Computed values

Sc₃InS₆ (R3), indium-on-sulfur antisite defect, site 9b at 0.01 0.31 0.1
functional: r2SCAN with HSE06 band edges
remark: further charges may be stable
ZPL for capture of a valence-band hole (initial charge state +2): 1.53 eV
lattice reorganization energy λ (h⁺ capture, initial q = +2): 0.46 eV
mean phonon energy ħω for hole capture at q = +2: 28 meV
lower-bound estimate of the Huang–Rhys parameter S for hole trapping in charge state +2: 16.6
classical hole capture barrier (q = +2): 0.62 eV
PL peak position for radiative hole capture by the +2 charge state: 1.07 eV

CuTiPSe₅ (P1̄), copper-on-titanium antisite defect, site 2i at 0.23 0.5 0.5
functional: r2SCAN+rVV10 with HSE06 band edges
remark: further charges may be stable
ZPL for capture of a valence-band hole (initial charge state -2): 0.72 eV
lattice reorganization energy λ (h⁺ capture, initial q = -2): 0.14 eV
mean phonon energy ħω for hole capture at q = -2: 19 meV
lower-bound estimate of the Huang–Rhys parameter S for hole trapping in charge state -2: 7.4
classical hole capture barrier (q = -2): 0.60 eV
PL peak position for radiative hole capture by the -2 charge state: 0.58 eV